Computed values

[r2SCAN+D3(BJ)] La2CF2 (R-3m, no. 166): cell volume per atom = 18.4 A^3/atom